Boltzmann equation in PET-MAD, on a structure that the potential relaxed and DFT didn't gives WTe₃O₁₂ in P-1 (temperature: 300, grain: 20) a wave-like tunneling fraction of κL at 300 K from the Boltzmann transport equation with a machine learning potential of 1.31 %, a 4-phonon scattering normalised by total scattering for heat-transporting modes at 300 K (phonon Boltzmann equation, MLFF) of 2.8 %, a MLIP-BTE mean free path Λ50 at 50% thermal conductivity accumulation at 300 K of 60.0 nm, a MLIP lattice thermal conductivity in the a direction at 300 K from the phonon BTE of 29.48 W m-1 K-1, a lattice contribution to the thermal conductivity along b at 300 K (Boltzmann transport, ML interatomic potential) of 34.56 W m-1 K-1 and a κL,c(300 K) from MLIP + phonon BTE of 29.87 W m-1 K-1.

Boltzmann equation in PET-MAD, on a structure that the potential relaxed and DFT didn't predicts that ZnAg₂GeTe₄ in I-4 (temperature: 300) has a wave-like tunneling fraction of κL at 300 K from the Boltzmann transport equation with a machine learning potential of 4.27 %, a 4-phonon scattering normalised by total scattering for heat-transporting modes at 300 K (phonon Boltzmann equation, MLFF) of 19.1 %, a MLIP-BTE mean free path Λ50 at 50% thermal conductivity accumulation at 300 K of 78.8 nm, a MLIP lattice thermal conductivity in the a direction at 300 K from the phonon BTE of 1.84 W m-1 K-1, a lattice contribution to the thermal conductivity along b at 300 K (Boltzmann transport, ML interatomic potential) of 1.84 W m-1 K-1 and a κL,c(300 K) from MLIP + phonon BTE of 1.82 W m-1 K-1.